{"compound": "clean Si(111)-2×2 with adatoms", "system": "reaction SiH2Cl2(g) → SiH2Cl* + Cl* (dissociative adsorption; SiH2Cl goes to the Si rest atom and Cl to the Si adatom) at an adatom and the nearest rest atom (bare Si and bare Si), 1.54 nm² cell", "method": "transition-state theory on r2SCAN+rVV10", "remark": "this method missed its lab check on barriers", "log10 of the rate constant in s⁻¹ from the adsorbed state at 800 °C": 10.3, "log10 of the rate constant in s⁻¹ from the adsorbed state at 1000 °C": 10.5}